PBE predicts that LaH$_2$F in No. 123 has an E$_f$ of -1.53 eV per atom.
PBE predicts that Ge7S2Se5 in C2/m has an E$_f$ of -0.26 eV per atom.
LDA gives TaAsBr in No. 187 an E$_f$ of -0.41 eV per atom.
optB86b-vdW gives ordered WSe$_{1.25}$Te$_{0.75}$ in No. 156 (remark: doubtful: it includes the strain energy of another functional's geometry) an E$_f$ of -0.33 eV per atom.
PBEsol predicts that BaCaSi4 in P2/m (remark: doubtful: it includes the strain energy of another functional's geometry) has an E$_f$ of -0.40 eV per atom.
PBE+U predicts that Eu2MgTi3O9 in Fmm2 has an E$_f$ of -3.40 eV per atom.
PBE predicts that PbCdSe$_2$ in No. 123 has an E$_f$ of -0.47 eV per atom.
PBEsol gives Sn$_2$CdSr in No. 38 an E$_f$ of -0.28 eV per atom.
SevenNet-0 (machine-learned potential) gives NbHfO₄ in #88 an E$_f$ of -2.91 eV per atom.
LDA predicts that ReMn2Si in Fm-3m (remark: doubtful: it includes the strain energy of another functional's geometry) has an E$_f$ of -0.21 eV per atom.
PBE+U gives Co$_3$KF$_{10}$ in No. 28 an E$_f$ of -2.29 eV per atom.
PBE+D3 gives Al$_2$GaInP$_4$ in No. 38 (remark: doubtful: it includes the strain energy of another functional's geometry) an E$_f$ of -0.50 eV per atom.
MACE-MPA-0 (machine-learned potential) gives SiGe in P3m1 an E$_f$ of 0.02 eV per atom.
SCAN gives TiCuPbO$_4$ in No. 107 (remark: doubtful: it includes the strain energy of another functional's geometry) an E$_f$ of -1.75 eV per atom.
SevenNet-0 (machine-learned potential) gives Bi2Sc4InGaN8 in Cmmm an E$_f$ of -0.65 eV per atom.
PBEsol gives TaAlBa$_2$O$_6$ in No. 123 an E$_f$ of -3.11 eV per atom.
r2SCAN predicts that Ga$_5$In$_5$CoLa$_2$ in No. 119 has an E$_f$ of -0.33 eV per atom.
r2SCAN predicts that PbTi$_2$CN$_2$ in No. 156 (remark: doubtful: it includes the strain energy of another functional's geometry) has an E$_f$ of -0.72 eV per atom.
PBE predicts that PbGeSiO$_6$ in No. 3 has an E$_f$ of -1.54 eV per atom.
optB88-vdW gives ordered TaS$_{0.75}$Se$_{1.25}$ in No. 6 (remark: doubtful: it includes the strain energy of another functional's geometry) an E$_f$ of -1.00 eV per atom.
PET-OMat-S (machine-learned potential) predicts that ordered Cd$_{0.5}$Mg$_{0.5}$Te in No. 160 has an E$_f$ of -0.67 eV per atom.
LDA predicts that ordered Ge$_{0.5}$Sn$_{0.5}$O$_2$ in No. 4 (remark: doubtful: it includes the strain energy of another functional's geometry) has an E$_f$ of -1.73 eV per atom.
SevenNet-0 (machine-learned potential) gives YCu3Se3 in R-3 an E$_f$ of -0.74 eV per atom.
r2SCAN+D3(BJ) predicts that PbCsF$_3$ in No. 38 (remark: doubtful: it includes the strain energy of another functional's geometry) has an E$_f$ of -2.71 eV per atom.